First-principles data

[DD-PBE0] F occupying the oxygen site in underdense a-InGaZnO4 (ρ = 5.53 g cm⁻³), O site, defect-free cell: d(O–Zn) = 2.07, 2.17 Å, d(O–In) = 2.09, 2.15 Å (remark: a learned potential made the glass; not checked against measurements; one site in one model): Fermi level, counted upwards from the conduction band minimum, at which the ion takes two electrons and parts into a neutral O vacancy and a distant ion (charge +1) = -0.33 eV